NiPtAu2 (R3m, #160) | r²SCAN | ⟨V_Bader⟩(Ni) 10.9 Å3 | ⟨V_Bader⟩(Pt) 16.8 Å3 | ⟨V_Bader⟩(Au) 17.2 Å3
MgPd3B (Cc) | r²SCAN | real part of the relative permittivity at 633 nm -2.7 | ε_2 at 633 nm 15